Within r²SCAN, YScMg<sub>14</sub> (No. 123) is found to have a 4d orbital population per Y atom (occupied states) of 3.2, an occupied Y 4d band center relative to the Fermi level of -1.26 eV, a 3d orbital population per Sc atom (occupied states) of 2.4 and an occupied Sc 3d band center relative to the Fermi level of -0.98 eV.

Within r²SCAN+rVV10, Tl<sub>3</sub>Se<sub>2</sub>S (No. 71) is found to have an average Bader charge of Tl of 0.69 e, an average Bader charge of Se of -0.62 e and an average Bader charge of S of -0.81 e.

Rb<sub>2</sub>MoO<sub>2</sub>S<sub>2</sub> (No. 15) was studied in r²SCAN+rVV10, where its mean Bader atomic volume of rubidium equals 26.8 Å^3, its mean Bader atomic volume of molybdenum equals 12.6 Å^3, its mean Bader atomic volume of oxygen equals 17.8 Å^3 and its mean Bader atomic volume of sulfur equals 35.0 Å^3.

Cs<sub>2</sub>K<sub>3</sub>TlCl<sub>6</sub> (No. 12) was studied in r²SCAN+rVV10 shifted to the HSE06 gap, where its refractive index at 47° from [001] at a wavelength of 589 nm equals 1.67, its refractive index along the b axis at 589 nm equals 1.68 and its refractive index n at 32° from [100] (λ = 589 nm) equals 1.68.

Within r²SCAN, Y<sub>6</sub>Rh<sub>2</sub>Ge (No. 71) is found to have a first-neighbor distance r(Rh–Rh) of 2.63 Å, a nearest-neighbour Y–Rh distance of 2.71 Å and a nearest-neighbour Y–Ge distance of 3.05 Å.

La<sub>3</sub>Pt<sub>4</sub>As<sub>4</sub> (No. 71) was studied in r²SCAN, where its imaginary part of the interband dielectric function at 0.5 eV equals 37, its imaginary part of the interband dielectric function at 0.75 eV equals 31, its imaginary part of the interband dielectric function at 1 eV equals 27, its imaginary part of the interband dielectric function at 1.25 eV equals 18, its imaginary part of the interband dielectric function at 1.5 eV equals 15 and its imaginary part of the interband dielectric function at 2 eV equals 13.

CsCuZrS<sub>3</sub> (No. 63) was studied in r²SCAN, where its atomic volume equals 24.1 Å³/atom.

Within r²SCAN, MgCu<sub>2</sub>Au<sub>6</sub> (No. 12) is found to have an atomic volume of 16.2 Å³/atom.